Calculated properties

RbPb2AsBr2 (P-6m2, hexagonal), (11-20) surface plane, d_slab = 6.4 Å by r2SCAN => conduction band minimum below the vacuum level 3.77 eV
ordered Na0.5Li0.5Cl (P4/mmm, tetragonal) by r2SCAN => volume per atom 19.6 Å³/atom
Co2HfSi2 (I4/mmm, tetragonal), (100) surface plane, d_slab = 3.7 Å by PBEsol => average nearest-neighbor distance 2.303 Å, film thickness measured between the outermost atomic centers 2.496 Å, minimum atomic pair distance r_min 2.207 Å
beta-HfNI, free-standing 2D crystal, 2L by PBE+D3(BJ) => theoretical VBM–CBM gap 0.95 eV
TiSn2O6 (C2) by r2SCAN => volumetric mass density 5.521 g/cm³, average nearest-neighbor distance 1.917 Å, lattice parameter a 10.06 Å, b-axis length 4.004 Å, lattice constant c 6.143 Å, angle β between the conventional lattice vectors a and c 112.0 degrees
CsCd4P3 (R-3m, rhombohedral), (11-20) surface plane, d_slab = 6.5 Å by r2SCAN => conduction band minimum below the vacuum level 3.67 eV
Sc4S3Se3, Sn substituting for Sc (next to 4 S and 2 Se) in a sheet, 1 in 8 by MACE-MPA-0 (machine-learned potential) => energy of substitution 3.50 eV
Y2Hf2O7 (C2/m, monoclinic) by SevenNet-0 (machine-learned potential) => volume per atom 16.5 Å³/atom
Mg2CdZnO4 (P3m1, trigonal), (11-20) surface plane, d_slab = 8.4 Å by PBE => surface energy γ 0.92 J m⁻²
KLaC2O6 (Cm, monoclinic) by PBE+D4 (remark: doubtful: it includes the strain energy of another functional's geometry) => formation energy -2.15 eV/atom
Si5C3Ge2 (R3m, rhombohedral), neutral antisite C on the Si sublattice (site 5 of 5), 30-atom simulation cell by LDA => DOS within ~0.4 eV of EF 0.216 states/eV per atom
Ga3BP4 (P-43m) by PBE => volume per atom 18.3 Å³/atom
Ga2SbBi (R3m, rhombohedral) by PBE => DOS within ~0.4 eV of EF 0.096 states/eV per atom
half-Heusler LuNiSb (F-43m), (110) surface, 4.4 Å film by PBEsol => ionization potential (IP) 3.56 eV
wurtzite CdTe (P63mc), (11-20) surface, 6.9 Å film by SCAN (remark: doubtful: it includes the strain energy of another functional's geometry) => surface energy γ 0.25 J m⁻²
CoNiSi4 (C2/m, monoclinic) by PBE => lattice parameter a 12.62 Å, b-axis length 3.803 Å, lattice constant c 6.595 Å, volumetric mass density 4.902 g/cm³, average nearest-neighbor distance 2.313 Å, angle β between the conventional lattice vectors a and c 100.1 degrees
Hf3SeS4Te, free-standing 2D crystal by LDA (remark: doubtful: it includes the strain energy of another functional's geometry) => E_mix (reference: Hf3Se5Te and Hf3S5Te sheets of the same type) -1.570 meV per atom
ε-TiH2 (I4/mmm, tetragonal) by PBEsol => formation energy -0.60 eV/atom; vs measured: formation enthalpy = -144.3 kJ/mol (298.15 K)
Ti4Co7Ge6 (Im-3m, cubic), Pt atom occupying a Co lattice site (6-fold site), 1/14 substitution by PBEsol => lattice parameter a 7.623 Å, average nearest-neighbor distance at the 6-coordinate dopant site 2.465 Å, volumetric strain based on volume per atom 2.092 %
ZrGa3 (I4/mmm) by PBE => DOS within ~0.2 eV of EF 0.288 states/eV per atom, average band velocity magnitude at EF 7.286 10⁵ m/s
Cd2SSe (P3m1) by HSE06 => theoretical largest spacing between adjacent energy levels near the Fermi level 1.707 eV, theoretical E_LUMO − E_HOMO 1.707 eV
Ca2Sb (I4/mmm), (100) surface, 9.4 Å film by PBEsol => work function φ 2.85 eV
Mg2HfGeO6 (Cm, monoclinic) by PBEsol => volumetric mass density 6.005 g/cm³, average nearest-neighbor distance 1.929 Å, lattice parameter a 11.77 Å, b-axis length 3.058 Å, lattice constant c 6.419 Å, angle β between the conventional lattice vectors a and c 108.6 degrees
InAlPSb (R3m), (11-20) surface, 6.3 Å film by MACE-MPA-0 (machine-learned potential) => surface energy γ 0.34 J m⁻²
Ti2SnN3Br (P4/mmm, tetragonal), (110) surface plane, d_slab = 10.8 Å by PBEsol => work function φ 4.51 eV
Nb4C4N (Cm, monoclinic) by PET-OMAD-S (machine-learned potential) => Hill shear modulus 167.7 GPa, Young's modulus (Voigt–Reuss–Hill average) 407.7 GPa, frequency of the highest optical mode at Γ in the computed cell 699.8 cm⁻¹, energy of mixing ΔE_mix (reference states: Nb4N5 and Nb4C5, both in space group I4/m) 1.177 meV per atom
Ru2Ir, (0001) film, about 13 Å thick ({111} on the underlying cubic axes), with Co for the outermost Ru by revPBE => DOS within ~0.2 eV of EF 1.254 states/eV per atom, spin polarization ratio near the Fermi energy -34.56 %, highest spin moment of any atom 1.844 μ_B
LiNbO3 (P4mm) by PBEsol => lattice parameter a 3.897 Å, lattice constant c 4.075 Å, volumetric mass density 3.966 g/cm³, average nearest-neighbor distance 1.925 Å, mean Nb–neighbor distance (5 nearest neighbors) 1.941 Å; vs measured: LiNbO3 (trigonal 3m, R3c): density = 4.64 g/cm³ (single crystal)
YCd2Si2 (P-3m1) by PBEsol => DOS within ~0.4 eV of EF 0.361 states/eV per atom
Ga6PAs5 (Cm, monoclinic), (010) surface plane, d_slab = 6.1 Å by LDA => conduction band minimum below the vacuum level 4.83 eV
CdMg2O3 (Cm, monoclinic) by RPBE => volume per atom 14.3 Å³/atom
LaHg2 (P6/mmm, hexagonal), neutral vacancy on the La sublattice, La-rich chemical potentials, 36 atoms per supercell, biaxial ε∥ = -1% in (0001) by MACE-MPA-0 (machine-learned potential) => formation enthalpy 1.95 eV